Q: What does LDA give for A15 AuTa3 in Pm-3n, cubic?
A: The density of states within about 0.4 eV of the Fermi level is 1.094 states/eV per atom.

Q: What does r²SCAN+D3(BJ) give for a two-dimensional crystal of Sn4TeS7 in P3m1, trigonal (1L nanosheet) (remark: doubtful)?
A: The ionization potential is 6.54 eV.

Task: estimate the r2SCAN result for a RhMo2V3(101) slab in P4/mmm, tetragonal (11.5 Å slab).
Answer: density of states within about 0.2 eV of the Fermi level 0.843 states/eV per atom

Q: What does LAK give for Ga3Y2LaN6 in C2, monoclinic (remark: doubtful: it includes the strain energy of another functional's geometry)?
A: The formation energy is -1.11 eV/atom.

Q: What does LDA give for a Cd atom occupying a Ga lattice site (4-fold site) in Ga2Ca2O5 in Ima2, orthorhombic (with 12.5% cadmium) (remark: doubtful: the moment doesn't fit the electron count, so bands are partly filled on this k-mesh)?
A: The calculated widest gap near the Fermi level is 2.360 eV and the calculated gap between filled and empty levels is 0.000 eV.

Task: estimate the vdW-DF-cx result for an Ir2Ta(101) slab in I4_1/amd, tetragonal (7.7 Å slab).
Answer: work function 4.30 eV

Q: What does r2SCAN give for a neutral vacant Zr site in Ga3PtZr2 in P6_3/mmc, hexagonal (calculated in a cell of 36 atoms)?
A: The mean outward shift of the defect site's first shell of neighbours is -0.013 Å and the largest shift of a host atom is 0.205 Å.

Task: estimate the HSE06 result for a neutral Rh vacancy in LaRhC2 in P41 (32-atom cell).
Answer: calculated gap between filled and empty levels 0.000 eV

Task: estimate the SevenNet-0 (machine-learned potential) result for Cs2BaSrTe2F2 in P4mm.
Answer: formation energy -2.09 eV/atom

Task: estimate the TPSS result for Mg2Sr2BaAs4 in C2/m, monoclinic (remark: doubtful: it includes the strain energy of another functional's geometry).
Answer: energy of mixing from Ba3Mg2As4 and Sr3Mg2As4 in the C2/m structure 20.52 meV/atom

Q: What does WC give for Rb5ClI4 in Immm, orthorhombic?
A: The electron effective mass is 0.35 m_e.

Q: What does r2SCAN give for a N atom occupying an O lattice site in Cs3TeO3F3 in R3, rhombohedral (1 of 9 replaced)?
A: The substitution energy is 4.93 eV.

Q: What does optB88-vdW give for a V5Ti(100) slab in Cmmm, orthorhombic (8.6 Å slab)?
A: The density of states within about 0.2 eV of the Fermi level is 1.649 states/eV per atom.

Task: estimate the r2SCAN result for a Zn2MgS2Se(100) slab in Imm2, orthorhombic (11.7 Å slab).
Answer: ionization potential 6.20 eV

Task: estimate the HSE06 result for a LaBrI2(001) slab in P2_1/m, monoclinic (15.0 Å slab).
Answer: ionization potential 7.18 eV

Task: estimate the LDA result for a neutral O vacancy (site 2 of 5) in CdSn7O8 in Pmm2 (32-atom cell, from the pure elements) (remark: doubtful: it includes the strain energy of another functional's geometry).
Answer: formation energy 3.29 eV

Task: estimate the GW (G₀W₀@r²SCAN) result for Cd3Cs3SCl5Br3 in Cm, monoclinic (pair in the far arrangement).
Answer: calculated widest gap near the Fermi level 3.013 eV and calculated gap between filled and empty levels 3.013 eV

Task: estimate the r²SCAN+D3(BJ) result for a neutral vacant Al site in AlB6N7 in C2, monoclinic (56-atom supercell, referenced to the pure elements).
Answer: formation energy 6.83 eV

Q: What does AM05 give for a Co atom occupying a Pd lattice site in Ga2Pd2LaBa in P-3m1, trigonal (1 of 8 replaced) (remark: doubtful: it includes the strain energy of another functional's geometry)?
A: The substitution energy is 1.33 eV.

Q: What does rVV10 give for K2BF6 in Cm, monoclinic?
A: The density of states within about 0.4 eV of the Fermi level is 0.292 states/eV per atom.

Task: estimate the PBEsol+DMFT result for a neutral In-on-Mn antisite in MnIn2GeO6 in R3 (40-atom cell).
Answer: largest lasting moment of a d shell in the paramagnet 4.836 μB and largest instantaneous moment of a d shell 4.853 μB

Task: estimate the HSE12 result for MgCdTe2 in R3m.
Answer: calculated smallest direct gap 2.357 eV

Task: estimate the PBEsol result for a Ni atom occupying a Cu lattice site in stannite HgCu2SiTe4 in I-42m, tetragonal (1 of 10 replaced).
Answer: substitution energy 0.39 eV

Task: estimate the HSE06 result for a Li atom occupying a Ga lattice site in GaPt2Ca2 in P-1, triclinic (1 of 6 replaced).
Answer: substitution energy 1.12 eV

Task: estimate the HSE06 result for the (001) surface of YNiAl3 in Pnma (21.1 Å film).
Answer: density of states within about 0.2 eV of the Fermi level 0.334 states/eV per atom

Q: What does r2SCAN give for Sn2Sc6Si in P-62m, hexagonal?
A: The lattice constant a is 7.718 Å, the lattice constant c is 3.917 Å, the density is 4.398 g/cm³, the mean distance to the nearest neighbour is 2.877 Å and the shortest distance between two atoms is 2.761 Å.

Q: What does HSE06 give for a Ge atom occupying an Al lattice site in AlRbC2O6 in R-3, rhombohedral (1 of 4 replaced)?
A: The calculated widest gap near the Fermi level is 3.296 eV, the calculated gap between filled and empty levels is 1.266 eV, the net spin moment of the cell is 1 μB and the largest spin moment on one atom is 0.383 μB.

Q: What does optB86b-vdW give for a Ni atom occupying a Ru lattice site in Co6Ru in R-3m, rhombohedral (with 25% nickel)?
A: The density of states within about 0.4 eV of the Fermi level is 1.296 states/eV per atom, the spin polarisation near the Fermi level is -41.33 %, the net spin moment of the cell is 36.8 μB and the largest spin moment on one atom is 1.603 μB.

Q: What does r2SCAN give for a Sr4BaO5(010) slab in C2/m, monoclinic (7.3 Å slab)?
A: The surface energy is 1.11 J/m2.

Q: What does PBEsol give for a Ga atom occupying a Fe lattice site in L12 FeNi3 (1 of 8 replaced)?
A: The density of states within about 0.4 eV of the Fermi level is 0.842 states/eV per atom, the spin polarisation near the Fermi level is -53.23 %, the net spin moment of the cell is 33.12 μB and the largest spin moment on one atom is 2.857 μB.

Task: estimate the optB86b-vdW result for D022 Al3Nb.
Answer: density of states within about 0.4 eV of the Fermi level 0.170 states/eV per atom

Task: estimate the r2SCAN result for ScBaAs in P4/nmm, tetragonal.
Answer: lattice constant a 4.351 Å, lattice constant c 10.74 Å, density 4.201 g/cm³, mean distance to the nearest neighbour 2.993 Å and shortest distance between two atoms 2.774 Å